crystal  case  method  remark  result
Cl substituting for W at the (211) twin boundary in C11b WSi2  one solute atom per 0.85 nm²  DFT (r2SCAN)  not checked against measurements; the solute relaxes over 1 Å off that site  solute segregation energy to the energetically preferred site from a substitutional site in bulk WSi₂ (negative if bound) -2.35 eV
amorphous oxide with a metal composition of In:Ga:Zn = 3:1:2  Ga atom (bonded to 5 O; 3.14 Å from the defect) at interstitial H (charge -1; as H on metal; nearest metals Zn at 1.6 Å, Zn at 1.7 Å, Ga at 3.1 Å, In at 3.3 Å and In at 3.3 Å)  HSE06 on r2SCAN geometries  such values missed their lab check; a learned potential made the glass; usually not the lowest form at this charge  C_Q(⁷¹Ga) -23.7 MHz
polar Pca2₁ ZrO₂ containing Zn on 9.38% of cation sites together with compensating O-site vacancies on 4.69% of O sites  zero external stress, one Zr₂₉Zn₃O₆₁ SQS supercell, one domain, index 1 for the long axis and 3 for the polar axis, pointing along P relative to fluorite  DFT (r2SCAN)  not checked against measurements  elastic constant C44 64 GPa; elastic constant C55 66 GPa; elastic constant C66 86 GPa
dissociation of adsorbed SiHCl into adsorbed SiCl and H on Ni/Si-terminated NiSi(010) (b < a < c setting)  -  r2SCAN+rVV10//rev-vdW-DF2  the same calculation in rev-vdW-DF2 missed its lab check; the saddle has no imaginary mode on a rigid slab  activation energy from the adsorbed reactant 0.41 eV